Calculations on the (103) surface of CaPtGe2 (space group Immm) with r2SCAN yield a work function φ of 3.72 eV.
With r2SCAN+rVV10, we obtain for the AgSn2Te3(112) surface (space group Immm, #71) a work function φ of 4.74 eV.
Calculations on the Ge2NiZr(100) surface (space group Pbam, #55) (no spin) with r2SCAN yield a work function φ of 4.51 eV.
Calculations on the Al2Ir3Ti3(110) surface (space group P4/mmm, #123) with r2SCAN yield a work function φ of 4.43 eV.
Calculations on the CaCu2Sn2(100) surface (space group C2/m, #12) with r2SCAN yield a work function φ of 2.53 eV.
With r2SCAN, we obtain for the Li3Ni4Si2(0001) surface (space group P-3m1, #164) (no spin) a work function φ of 2.60 eV.
Calculations on the FeMn2(110) surface (space group I4/mmm, #139) with r2SCAN yield a work function φ of 4.36 eV.
Calculations on the Fe3Mn3Si2(11-20) surface (space group R3m, #160) with r2SCAN yield a work function φ of 4.52 eV.
Calculations on the (201) surface of InHf6N3 (space group P21/m) with PBEsol yield a work function φ of 4.08 eV.
Calculations on the (100) surface of HfTi2C (space group Cmmm) with r2SCAN yield a work function φ of 4.06 eV.
With r2SCAN, we obtain for the GeRhZr(112) surface (space group Pnma, #62) a work function φ of 4.30 eV.
Calculations on the Hf5N3Zr(010) surface (space group C2/m, #12) with r2SCAN yield a work function φ of 3.57 eV.
With r2SCAN, we obtain for the AgSY2(101) surface (space group Cmcm, #63) a work function φ of 3.10 eV.
With r2SCAN, we obtain for the L10 GaTi(110) surface a work function φ of 4.09 eV.
Calculations on the La3NZn(100) surface (space group Pnma, #62) with r2SCAN yield a work function φ of 2.33 eV.
With r2SCAN, we obtain for the N3SrZr2(101) surface (space group Pnma, #62) a work function φ of 1.99 eV.
Calculations on the Ag7In2Mg3(100) surface (space group I4/mmm, #139) with r2SCAN yield a work function φ of 4.31 eV.
Calculations on the HfOTi2(021) surface (space group Cmmm, #65) with r2SCAN yield a work function φ of 3.79 eV.
Calculations on the AgBa2Zn3(111) surface (space group Fmmm, #69) with r2SCAN yield a work function φ of 2.52 eV.
With r2SCAN, we obtain for the Bi8Ni7VY8(100) surface (space group F-43m, #216) a work function φ of 3.36 eV.
With r2SCAN+rVV10, we obtain for the GeScV(001) surface (space group I4/mmm, #139) a work function φ of 3.15 eV.
Calculations on the (113) surface of SrAu2In2 (space group Pnma) with r2SCAN yield a work function φ of 3.72 eV.
With r2SCAN, we obtain for the Al4Fe3Mn2(11-20) surface (space group P-3m1, #164) a work function φ of 4.62 eV.
Calculations on the SiTeY2(001) surface (space group I41/amd, #141) with r2SCAN yield a work function φ of 3.92 eV.